Crystal & Space group & Method & Remark & E$_{form}$ [eV atom⁻¹] \\
\hline
Lu2TaNbO8 & C2 & LAK & doubtful: it includes the strain energy of another functional's geometry & -3.52 \\
Sc3InAl2N6 & P3m1 & PET-OMAD-S (machine-learned potential) & - & -1.40 \\
ordered SnGe$_{0.5}$Si$_{0.5}$O$_{3}$ & #146 & DFT (PBEsol) & - & -1.94 \\
Y3MnRh5 & R-3, rhombohedral & DFT (PBE) & - & -0.58 \\
Ga$_{2}$Ag$_{3}$Fe$_{3}$ & #47 & MACE-MPA-0 (machine-learned potential) & - & 0.14 \\
TaRu3 & Pm-3m & DFT (r2SCAN) & - & -0.20 \\
NiPt$_{3}$GeSi$_{3}$ & #6 & revTPSS & doubtful: it includes the strain energy of another functional's geometry & -0.61 \\
In$_{2}$BAlN$_{4}$ & #8 & PET-MAD-S 1.6 (machine-learned potential) & - & -0.33 \\
ordered CsGe$_{0.5}$Sn$_{0.5}$I$_{3}$ & #83 & DFT (PBEsol) & - & -1.07 \\
ZnNiMg$_{4}$Ge$_{2}$ & #164 & DFT (PBE) & - & -0.07 \\
SnInCu$_{6}$ & #123 & MACE-MPA-0 (machine-learned potential) & - & 0.03 \\
PtCo$_{3}$RuSi$_{10}$ & #44 & DFT (r2SCAN) & - & -0.39 \\